Calculated properties

PBEsol gives beta-SiC an energy difference ΔE with respect to the R3m phase of -627.5 meV/atom.